initially bare TiN(100), then modified (N replaced by 2 O: 1.4 per nm²), recoil ejection of TiO from the surface, kick along the outward normal to the group TiO as a whole with ligands that it shared with its neighbours, which has 4 Ti-N and 4 O-Ti bonds to the surface and whose Ti lies 2.24 Å below the highest atom, 0.71 nm² cell at 0 K by r2SCAN molecular dynamics (remark: not checked against measurements) -> estimated final outward KE of escaped TiO following a recoil of 12.45 eV 0.07 eV